[GGA-PBEsol] AgCuTi4Zr2N2 (I4/mmm, tetragonal): volume per atom = 15 Å³ per atom
[GGA-PBEsol] Ba2FeAuN (barium iron gold nitride) (P4/mmm, tetragonal): volume per atom = 23 Å³ per atom
[r²SCAN] Sn2Pb4S3Se3 (C2/m, monoclinic): volume per atom = 27 Å³ per atom
[MS0] SrAuCuSi2 (strontium gold copper silicide) (I-4m2, tetragonal), -0.8% uniaxial deformation along [001]: volume per atom = 18 Å³ per atom
[r²SCAN] CsBi2F7 (cesium bismuth fluoride) (Cmmm, orthorhombic): volume per atom = 20 Å³ per atom
[vdW-DF3-opt2] Hf3N (R-3c): volume per atom = 17 Å³ per atom
[PET-OMAD-S (machine-learned potential)] LiSeAsS (Pm, monoclinic): volume per atom = 20 Å³ per atom
[DFT-LDA] Li2LaAlO4 (lithium lanthanum aluminum oxide) (I-42m, tetragonal), biaxially strained by +1.6% in the (110) plane: volume per atom = 11 Å³ per atom
[HSE] Hg2SnTe2Se2 (P2), at 6 GPa: volume per atom = 28 Å³ per atom
[DFT-LDA] IrGaGe (F-43m): volume per atom = 17 Å³ per atom
[HSE] CdSrBaB2O6 (Cm, monoclinic): volume per atom = 13 Å³ per atom
[HSE] FrOsF6 (francium osmium fluoride) (R-3m, rhombohedral): volume per atom = 21 Å³ per atom
[PET-OMat-S (machine-learned potential)] HgCd2S2Te (P3m1, trigonal): volume per atom = 30 Å³ per atom
[PET-OMAD-S (machine-learned potential)] YAgSe2 (C2): volume per atom = 24 Å³ per atom
[r²SCAN] Cs2AgRhCl6 (cesium silver rhodium chloride) (P-3m1, trigonal), biaxially strained by -1% in the (10-10) plane: volume per atom = 29 Å³ per atom
[BEEF-vdW] BaCaNb2B8 (barium calcium niobium boride) (Immm, orthorhombic): volume per atom = 11 Å³ per atom